DFT results

V_O + 2 F near the a-Al₂O₃/a-InGaZnO₄ interface, distance from interface 2 into the amorphous Al₂O₃: 1.4 Å
functional: r²SCAN
remark: one site in one model; not checked against measurements
E_B (positive = exothermic binding) from 2 atomic F, same charge 0 on both sides of the reaction: 11.98 eV

an O vacancy with added 2 F near the interface of amorphous Al2O3 on amorphous InGaZn4O7, 0.2 Å into the amorphous Al2O3 from interface 1
functional: HSE
remark: one site in one model; not checked against measurements
E_B (positive = exothermic binding) from 2 atomic F, same charge 0 on both sides of the reaction: 9.42 eV

V_O + 2 F near the a-HfO₂/a-InGa₃Zn₂O₈ interface, distance from interface 1 into the amorphous InGa₃Zn₂O₈: 2.5 Å
functional: HISS
remark: one site in one model; not checked against measurements
E_B (positive = exothermic binding) from 2 atomic F, same charge 0 on both sides of the reaction: 9.02 eV
−ΔE for the capture of 2 free F atoms, E_F at the CBM of a-InGa₃Zn₂O₈: 9.02 eV

regular C-C bond with added 2 F near the interface of SiO2 on the polar faces of 4H-SiC (model 4), 4H-SiC(0001) Si-face/SiO₂, interface no. 1, 1.1 Å on the semiconductor side
functional: HSE
remark: one site in one model; the defect moves or rebonds away from this site; not checked against measurements
E_B (positive = exothermic binding) from 2 atomic F, same charge +2 on both sides of the reaction: 4.76 eV
E_B (positive = exothermic binding) from 2 atomic F, same charge 0 on both sides of the reaction: 4.60 eV
binding energy (positive if bound) relative to 2 free F atoms (Fermi level at the VBM of 4H-SiC): 4.76 eV
binding energy (positive if bound) relative to 2 free F atoms (Fermi level at mid-gap of 4H-SiC): 4.60 eV

V_O + 2 F near the a-Al₂O₃/a-In₃GaZn₂O₈ interface, distance from interface 1 into the amorphous In₃GaZn₂O₈: 2.6 Å
functional: r²SCAN
remark: one site in one model; the defect moves or rebonds away from this site; a lower structure may be missing; not checked against measurements
energy released on binding 2 free F atoms, for E_F = E_VBM of amorphous In₃GaZn₂O₈: 7.25 eV
E_b relative to 2 free F atoms (positive if bound), E_F at midgap of a-In₃GaZn₂O₈: 8.43 eV
−ΔE for the capture of 2 free F atoms, E_F at the CBM of a-In₃GaZn₂O₈: 9.61 eV

V_O + 2 F near the a-HfO₂/a-InGaZn₄O₇ interface, distance from interface 1 into the amorphous HfO₂: 0.2 Å
functional: HISS
remark: one site in one model; the defect moves or rebonds away from this site; a lower structure may be missing; not checked against measurements
energy released on binding 2 free F atoms, for E_F = E_VBM of amorphous InGaZn₄O₇: 1.48 eV
E_b relative to 2 free F atoms (positive if bound), E_F at midgap of a-InGaZn₄O₇: 4.87 eV
−ΔE for the capture of 2 free F atoms, E_F at the CBM of a-InGaZn₄O₇: 8.27 eV

an O vacancy with added 2 F near the interface of amorphous SiO2 on amorphous InGaZnO4 (model 2), 1.3 Å into the amorphous InGaZnO4 from interface 2
functional: HSE
remark: one site in one model; not checked against measurements
E_B (positive = exothermic binding) from 2 atomic F, same charge 0 on both sides of the reaction: 9.50 eV

V_O + 2 F near the a-HfO₂/a-In₂O₃ interface, distance from interface 1 into the amorphous In₂O₃: 6.5 Å
functional: r²SCAN
remark: one site in one model; a lower structure may be missing; not checked against measurements
energy released on binding 2 free F atoms, for E_F = E_VBM of amorphous In₂O₃: 7.12 eV
E_b relative to 2 free F atoms (positive if bound), E_F at midgap of a-In₂O₃: 7.89 eV
−ΔE for the capture of 2 free F atoms, E_F at the CBM of a-In₂O₃: 9.01 eV

V_O + 2 F near the a-HfO₂/a-In₃GaZn₂O₈ interface, distance from interface 1 into the amorphous In₃GaZn₂O₈: 6.4 Å
functional: HISS
remark: one site in one model; not checked against measurements
E_B (positive = exothermic binding) from 2 atomic F, same charge 0 on both sides of the reaction: 8.84 eV

V_O + 2 F near the a-HfO₂/a-InGaZnO₄ interface, distance from interface 1 into the amorphous InGaZnO₄: 2.4 Å
functional: HISS
remark: one site in one model; includes a wider rearrangement of the stack; not checked against measurements
E_B (positive = exothermic binding) from 2 atomic F, same charge 0 on both sides of the reaction: 9.22 eV

O vacancy with added 2 F near the interface of amorphous HfO2 on monolayer WSe2, distance from interface 1 into the amorphous HfO₂: 2.0 Å
functional: HISS
remark: one site in one model; the defect moves or rebonds away from this site; includes a wider rearrangement of the stack; a lower structure may be missing; not checked against measurements
binding energy (positive if bound) relative to 2 free F atoms (Fermi level at the VBM of monolayer WSe2): 9.16 eV
binding energy (positive if bound) relative to 2 free F atoms (Fermi level at mid-gap of monolayer WSe2): 10.97 eV
binding energy (positive if bound) relative to 2 free F atoms (Fermi level at the CBM of monolayer WSe2): 12.79 eV

oxygen vacancy with 2 incorporated fluorine atoms near the interface of monoclinic HfO₂(001) on amorphous SiO₂, interface 1, 0.2 Å deep in the monoclinic HfO₂
functional: HISS
remark: one site in one model; includes a wider rearrangement of the stack; not checked against measurements
E_B (positive = exothermic binding) from 2 atomic F, same charge 0 on both sides of the reaction: 11.29 eV
E_B (positive = exothermic binding) from 2 atomic F, same charge -1 on both sides of the reaction: 11.19 eV
E_B (positive = exothermic binding) from 2 atomic F, same charge -2 on both sides of the reaction: 11.54 eV
binding energy (positive if bound) relative to 2 free F atoms (Fermi level at the CBM of monoclinic HfO2): 11.54 eV

an S vacancy with added 2 F near the interface of amorphous SiO2 on monolayer MoS2, 1.5 Å into the monolayer MoS2 from interface 1
functional: HSE06+D3(BJ)
remark: one site in one model; the defect moves or rebonds away from this site; includes a wider rearrangement of the stack; not checked against measurements
binding energy (positive if bound) relative to 2 free F atoms (Fermi level at mid-gap of monolayer MoS2): 7.14 eV